First-principles data

monoclinic HfO2, space group P21/c, doped with aluminum (12.5% of cation sites) and containing 3.12% compensating oxygen vacancies, fully relaxed Hf28Al4O62 supercell, one special quasi-random structure / r2SCAN+rVV10 (remark: not checked against measurements; a more distorted form of the stress-free polar phase is lower) / ΔE relative to the polar Pca2_1 phase -52.9 meV per formula unit